With r²SCAN+rVV10, we obtain for the reaction Al* + TMEDA(g) → Al(TMEDA)* (TMEDA = tetramethylethylenediamine) at a top Al atom (originally bonded to 6 F) on α-AlF3(01-12) at its sixfold site (1.92 nm² cell) (remark: not checked against measurements) a reaction energy of the ligand's uptake of -3.01 eV.
Calculations on the reaction Cu* + Cl* + Hacnac(g) → Cu(acnac)* + HCl(g) (acnac = 4-iminopent-2-en-2-olate) at a top Cu atom (originally bonded to 3 Cl) on CuCl(110) (1.60 nm² cell) with ωB97M-V//r²SCAN+rVV10 (remark: not checked against measurements; the whole slab distorted, so it may not be the real surface) yield a reaction energy of the ligand's uptake of 0.61 eV.
Calculations on the reaction Hf(CH3COO)* + Cl* + CH3COOH(g) → Hf(CH3COO)2* + HCl(g) at a top Hf atom (originally bonded to 4 O and 3 Cl) on chlorinated m-HfO2(-111) with 9.2 Cl/nm² (1.31 nm² cell) with rev-vdW-DF2//r²SCAN+rVV10 (remark: not checked against measurements; includes the strain of a crowded layer; may include a rearrangement of the surface) yield a reaction energy of the ligand's uptake of -0.48 eV.
With r²SCAN+rVV10, we obtain for the reaction Ba(OCH3)* + F* + CH3OH(g) → Ba(OCH3)2* + HF(g) at a top Ba atom (originally bonded to 7 F) on BaF2(111) slab (1.48 nm² cell) (remark: not checked against measurements) a reaction energy of the ligand's uptake of 0.88 eV.
With HSE06-D3(BJ)//r²SCAN+rVV10, we obtain for the reaction GaBr2* + F* + SiBr4(g) → GaBr3* + SiFBr3(g) at a top Ga atom (originally bonded to 3 N and 3 F) on F-covered GaN(0001) having three F atoms for each four uppermost Ga (1.40 nm² cell) (remark: not checked against measurements; a state may be metastable; the polar slab has an unscreened field) a reaction energy of the ligand's uptake of -1.17 eV.
With HSE06-D3(BJ)//r²SCAN+rVV10, we obtain for the reaction Ga* + F* + HNMe2(g) → Ga(NMe2)* + HF(g) at the added Ga atom (originally bonded to 6 F) on GaF3(01-12) surface with one added formula unit of GaF3 (2.01 nm² cell) (remark: not checked against measurements; a state may be metastable) a reaction energy of the ligand's uptake of -0.39 eV.
Calculations on the reaction Hf(CF3COO)2* + F* + CF3COOH(g) → Hf(CF3COO)3* + HF(g) at a top Hf atom (originally bonded to 6 F; already out on the surface, 6.3 Å from its lattice site) on fluorinated monoclinic HfO2(-111) surface at a F coverage of 18.3 nm⁻² (in a rebuilt form of the surface, 1.31 nm² cell) with HSE06-D3(BJ)//r²SCAN+rVV10 (remark: not checked against measurements; includes a rearrangement of the surface; the surface has many rebuilt forms, and lower ones may exist; the surface is metastable, as it has a lower form) yield a reaction energy of the ligand's uptake of -0.25 eV.
Calculations on the reaction NiCl2(PMe3)* + PMe3(g) → NiCl2(PMe3)2* at a top Ni atom (originally bonded to 5 O) on adsorbate-free NiO(100) (1.38 nm² cell) with r²SCAN+rVV10 (remark: not checked against measurements) yield a reaction energy of the ligand's uptake of -0.83 eV.